Computed values

Crystal  Case  Method  Remark  IP_vert [eV]  IE_ad [eV]  Vertical electron affinity (VEA) [eV]  Adiabatic electron affinity EA_ad [eV]  Anion vertical detachment energy [eV]
gaseous Sb(SH)3  name: tris(sulfanyl)antimony  ωB97M-V//ωB97X-D3(BJ)  not checked against measurements  9.11  8.73  0.07  1.14  2.81